We ran HSE06 on Cr_{Si} in melt-quenched amorphous O₀.₆₆₆₇Hf₀.₁₆₆₇Si₀.₁₆₆₇ (⟨…⟩ over sites) (remark: this method failed its lab check; a learned potential made the glass) and found that its defect U_eff, charge state +1 is 0.79 eV, its defect U_eff, charge state 0 is 1.75 eV and its defect U_eff, charge state -1 is 1.56 eV.